AuBiAs₆P₈ (No. 62), temperature: 300 by Boltzmann equation in r2SCAN => r2SCAN average phonon linewidth-to-frequency ratio at 300 K 3.5 %